{"formula": "Lu2BiO2", "case": "(101) slab, ~7 Å thick, indexed on the ordered crystal's axes, outermost Lu replaced by Sc", "xc": "HSE06", "electronic DOS in a window of about ±0.2 eV centered on the Fermi energy [states/eV per atom]": 0.194}
{"formula": "NbW2Mo", "sg": "Fm-3m", "case": "(110) surface, 11.2 Å film", "xc": "PBEsol", "electronic DOS in a window of about ±0.2 eV centered on the Fermi energy [states/eV per atom]": 0.700}
{"formula": "SrZn2(10-10) surface", "sg": "P63/mmc", "case": "10.0 Å thick layer", "xc": "PBEsol", "electronic DOS in a window of about ±0.2 eV centered on the Fermi energy [states/eV per atom]": 0.653}
{"formula": "Ag7Cu(110) surface", "sg": "P4/mmm", "case": "4.0 Å thick layer", "xc": "PBEsol", "electronic DOS in a window of about ±0.2 eV centered on the Fermi energy [states/eV per atom]": 0.299}
{"formula": "LaPtAs", "sg": "I41md", "xc": "PBEsol", "electronic DOS in a window of about ±0.2 eV centered on the Fermi energy [states/eV per atom]": 0.501, "G_VRH [GPa]": 41.11, "E_VRH [GPa]": 110.5, "elastic modulus C11 [GPa]": 164.2, "elastic modulus C12 [GPa]": 85.84, "elastic modulus C13 [GPa]": 89.09}
{"formula": "Au7CuAl2(100) surface", "sg": "I4/mmm", "case": "6.2 Å thick layer", "xc": "PBEsol", "remark": "doubtful", "electronic DOS in a window of about ±0.2 eV centered on the Fermi energy [states/eV per atom]": 0.341}
{"formula": "ScInAl(11-20) surface", "sg": "P-6m2", "case": "9.3 Å thick layer", "xc": "LDA", "remark": "doubtful", "electronic DOS in a window of about ±0.2 eV centered on the Fermi energy [states/eV per atom]": 0.651}
{"formula": "LaScZn2", "sg": "P4/mmm", "xc": "HSE06", "electronic DOS in a window of about ±0.2 eV centered on the Fermi energy [states/eV per atom]": 0.832, "mean carrier speed at the Fermi energy [10⁵ m/s]": 3.193}
{"formula": "YZr2N3", "sg": "P-3m1", "case": "(10-10) surface, 14.2 Å film", "xc": "r²SCAN+SOC", "electronic DOS in a window of about ±0.2 eV centered on the Fermi energy [states/eV per atom]": 0.340}
{"formula": "NiTeS2(11-20) surface", "sg": "R-3m", "case": "3.4 Å thick layer", "xc": "r²SCAN-L", "electronic DOS in a window of about ±0.2 eV centered on the Fermi energy [states/eV per atom]": 0.743}
{"formula": "PdAu6In2(010) surface", "sg": "C2/m", "case": "6.2 Å thick layer", "xc": "PBEsol", "electronic DOS in a window of about ±0.2 eV centered on the Fermi energy [states/eV per atom]": 0.307}
{"formula": "half-Heusler MgPdSb(110) surface", "sg": "F-43m", "case": "6.6 Å thick layer", "xc": "HISS", "electronic DOS in a window of about ±0.2 eV centered on the Fermi energy [states/eV per atom]": 0.593}
{"formula": "Ir2Ni", "case": "(001) slab, around 12 Å thick, {110} surface in the parent cubic setting, substitutional Pd on the outermost Ir sites", "xc": "r²SCAN", "electronic DOS in a window of about ±0.2 eV centered on the Fermi energy [states/eV per atom]": 1.272}
{"formula": "Ta4AlGe(100) surface", "sg": "I422", "case": "9.4 Å thick layer", "xc": "HSE06", "electronic DOS in a window of about ±0.2 eV centered on the Fermi energy [states/eV per atom]": 0.513}
{"formula": "Hf3Ti2N5", "sg": "I4/mmm", "xc": "r²SCAN+SOC", "electronic DOS in a window of about ±0.2 eV centered on the Fermi energy [states/eV per atom]": 0.391}
{"formula": "YbIn3", "case": "(111) slab, thickness ≈ 8 Å", "xc": "LDA", "remark": "doubtful", "electronic DOS in a window of about ±0.2 eV centered on the Fermi energy [states/eV per atom]": 0.931}